Computed values

Crystal  Symmetry  System  experiment  Functional  Remark  Result
tetragonal CdGeAs₂(110)/tetragonal InGaAs₂(112) [zincblende (110)], lattice match 2  -  -  -  HSE06  not checked against measurements  valence band lineup (CdGeAs₂ measured from InGaAs₂) -0.02 eV; conduction band lineup (CdGeAs₂ measured from InGaAs₂) -0.15 eV
cubic ScPdSb(110)/tetragonal La₂O₂Te(103)  -  -  -  r2SCAN+rVV10 with HSE06 band edges  -  valence band lineup (ScPdSb measured from La₂O₂Te) 1.39 eV; conduction band lineup (ScPdSb measured from La₂O₂Te) -0.83 eV
cubic GaP(110)/cubic CuBr(110)  -  -  -  HSE06  not checked against measurements  valence band lineup (GaP measured from CuBr) -0.10 eV; conduction band lineup (GaP measured from CuBr) -0.06 eV
InAs₀.₄₃₇₅P₀.₅₆₂₅/In₀.₈₁₂₅Al₀.₁₈₇₅P heterojunction, coherently strained to (110)-oriented InP  -  -  -  HSE06+SOC  -  conduction band lineup (In₀.₈₁₂₅Al₀.₁₈₇₅P measured from InAs₀.₄₃₇₅P₀.₅₆₂₅) 0.332 eV; valence band lineup (InAs₀.₄₃₇₅P₀.₅₆₂₅ measured from In₀.₈₁₂₅Al₀.₁₈₇₅P) 0.362 eV; calculated band gap of InAs₀.₄₃₇₅P₀.₅₆₂₅ 0.919 eV; calculated band gap of In₀.₈₁₂₅Al₀.₁₈₇₅P 1.614 eV
fcc Ag(111) covered by cubic BaF₂(111)  -  -  -  r2SCAN+rVV10  this method missed its lab check  film material's bulk k-value (static, out-of-plane) 7.33; bulk-crystal electronic permittivity of the film material in the film's out-of-plane direction 2.30
film of Hf₂Au on Ge(100)  -  -  -  r²SCAN  -  interfacial energy per unit area (γ_int) 0.13 J/m²
ZnTe/Cd₀.₅Mg₀.₅Se heterojunction, coherently strained to (110)-oriented GaSb  -  -  -  HSE06+SOC  -  conduction band lineup (Cd₀.₅Mg₀.₅Se measured from ZnTe) -0.904 eV; valence band lineup (ZnTe measured from Cd₀.₅Mg₀.₅Se) 1.190 eV; calculated band gap of ZnTe 1.953 eV; calculated band gap of Cd₀.₅Mg₀.₅Se 2.240 eV
W(110) in contact with wurtzite-type GaN(101̄0)  -  -  W on GaN: Schottky barrier for electrons = 0.8 eV  r2SCAN+rVV10 with HSE06 band edges  -  Schottky barrier to the conduction band 1.11 eV
LaSe on 6H-SiC(000-1)  -  -  -  r2SCAN with HSE06 band edges  this method failed its lab check  Schottky barrier to the conduction band 2.70 eV; Schottky barrier to the valence band 0.21 eV
Be(0001) in contact with CrB-type VB(111)  -  -  -  r2SCAN+rVV10  -  work of separation W_sep 4.63 J/m²; work of adhesion (limited to the metal's work of cohesion) 3.99 J/m²; wetting angle 0 °; metal–substrate distance 1.42 angstrom
Pnma YF3(101) on C2/c LuNbO4(010)  -  -  -  r2SCAN+rVV10  -  work of separation W_sep 0.85 J/m²; minimum interfacial distance 2.15 angstrom; interface dipole barrier 0.26 eV
La0.5Bi0.5AlO3/LaAlO3 on La0.5Bi0.5AlO3(001)  -  -  -  a dielectric-dependent hybrid+SOC  this method failed a lab check: barrier for electrons  conduction band lineup (LaAlO₃ measured from La₀.₅Bi₀.₅AlO₃) 1.162 eV
I4/mmm Pt2Si(112) on I4/m Nb5Se4(100)  -  -  -  r2SCAN+rVV10  -  work of separation W_sep 0.85 J/m²; minimum interfacial distance 2.39 angstrom; work function difference (Pt₂Si minus Nb₅Se₄) 1.29 eV
film of LaPd₃ on AlGaN₂(0001)  -  -  -  r²SCAN  -  interfacial energy per unit area (γ_int) 1.26 J/m²
I41/amd Mo2N(001) on P-3m1 PtS2(0001)  -  -  -  r2SCAN+rVV10 with HSE06 band edges  this method failed a lab check: a barrier's change between two metals on one substrate  Schottky barrier to the conduction band 0.55 eV; Schottky barrier to the valence band 0.65 eV
monoclinic Bi₂In₄S₉(001) covered by L10 MnPt(110)  -  -  -  r2SCAN+rVV10  this method failed a lab check: work of separation  work of separation W_sep 1.61 J/m²
GaAs₀.₄₃₇₅P₀.₅₆₂₅/In₀.₁₂₅Al₀.₈₇₅As₀.₁₂₅P₀.₈₇₅ heterojunction, coherently strained to (001)-oriented GaAs₀.₄₃₇₅P₀.₅₆₂₅  -  -  -  HSE06+SOC  -  conduction band lineup (In₀.₁₂₅Al₀.₈₇₅As₀.₁₂₅P₀.₈₇₅ measured from GaAs₀.₄₃₇₅P₀.₅₆₂₅) -0.524 eV; valence band lineup (GaAs₀.₄₃₇₅P₀.₅₆₂₅ measured from In₀.₁₂₅Al₀.₈₇₅As₀.₁₂₅P₀.₈₇₅) 0.645 eV; calculated band gap of GaAs₀.₄₃₇₅P₀.₅₆₂₅ 2.023 eV; calculated band gap of In₀.₁₂₅Al₀.₈₇₅As₀.₁₂₅P₀.₈₇₅ 2.143 eV
tetragonal ZnSiAs₂(110)/tetragonal ZnGeP₂(110)  -  -  -  r2SCAN+rVV10 with dielectric-dependent hybrid r2SCAN band edges  not checked against measurements  valence band lineup (ZnSiAs₂ measured from ZnGeP₂) 0.23 eV; conduction band lineup (ZnSiAs₂ measured from ZnGeP₂) 0.12 eV
cubic SiC₂N₄(111) covered by hexagonal BN(0001)  -  -  -  r2SCAN+rVV10  -  minimum interfacial distance 1.55 angstrom
cubic CuBr(110)/tetragonal ZnSnAs₂(110)  -  -  -  HSE06  not checked against measurements  valence band lineup (CuBr measured from ZnSnAs₂) -0.47 eV; conduction band lineup (CuBr measured from ZnSnAs₂) 1.05 eV
AlAs  F-43m  -  electronic permittivity = 8.16 (zincblende)  r²SCAN  a coarse k-mesh leaves it low  dielectric constant ε(∞) 8.0
interfacial Sb on Ge lattice sites at the Al(001)/Ge(001) contact  -  areal density 1.55 × 10¹⁴ cm⁻²  -  HSE06  an idealized interface; the same calculation in r2SCAN failed its lab check  ΔSBH for electrons (doped − undoped) -0.03 eV
Mo(110) in contact with FeB-type TiSi(210)  -  -  -  r2SCAN+rVV10  -  metal–substrate distance 1.87 angstrom
KNbO₃/Ba₀.₅Ca₀.₅TiO₃ heterojunction, coherently strained to (001)-oriented SrTiO₃  -  -  -  a dielectric-dependent hybrid+SOC  -  valence band lineup (KNbO₃ measured from Ba₀.₅Ca₀.₅TiO₃) -0.214 eV; calculated band gap of KNbO₃ 2.983 eV; calculated band gap of Ba₀.₅Ca₀.₅TiO₃ 3.390 eV